Computed values

At the r²SCAN+rVV10 level, Rb3Y2NpSe6 in C2/m shows an average Bader volume of Rb of 28.3 Å³, an average Bader volume of Y of 15.5 Å³, an average Bader volume of Np of 22.3 Å³ and an average Bader volume of Se of 38.6 Å³.

According to r²SCAN+rVV10, hexagonal vanadium diselenide (VSe₂) in P6₃/mmc, no. 194 has an average Bader volume of V of 9.8 Å³ and an average Bader volume of Se of 25.9 Å³.

According to r2SCAN, tetragonal ordered BaMg₀.₅Zn₁.₅Al₂ in P4̄m2, no. 115 has an average Bader volume of Ba of 27.0 Å³, an average Bader volume of Mg of 8.5 Å³, an average Bader volume of Zn of 25.4 Å³ and an average Bader volume of Al of 24.1 Å³.

According to r2SCAN, tetragonal Ni₂PtCu in I4̄m2, no. 119 has an average Bader volume of Ni of 10.5 Å³, an average Bader volume of Pt of 17.1 Å³ and an average Bader volume of Cu of 10.3 Å³.

At the r2SCAN level, Ti3SiCN in P-3m1 shows an average Bader volume of Ti of 8.6 Å³, an average Bader volume of Si of 20.2 Å³, an average Bader volume of C of 12.3 Å³ and an average Bader volume of N of 11.4 Å³.

According to r2SCAN, tetragonal Y₄ScAl₅ in P4/mmm, no. 123 has an average Bader volume of Y of 17.7 Å³, an average Bader volume of Sc of 12.9 Å³ and an average Bader volume of Al of 28.3 Å³.

According to r2SCAN, TiNb5C6 in C2/m has an average Bader volume of Ti of 8.0 Å³, an average Bader volume of Nb of 10.8 Å³ and an average Bader volume of C of 11.8 Å³.

According to r2SCAN, HfTi2Ni2 in P4/mbm has an average Bader volume of Hf of 18.0 Å³, an average Bader volume of Ti of 10.9 Å³ and an average Bader volume of Ni of 18.0 Å³.